DFT results

Au13Ag3 (Amm2) was studied in GGA-PBEsol (remark: doubtful), where its DOS within ~0.4 eV of EF equals 0.272 states/eV per atom.

Sn substituting for In in NiCu2In (P4/mmm) (1 in 8) was studied in r²SCAN, where its DOS within ~0.4 eV of EF equals 0.438 states/eV per atom.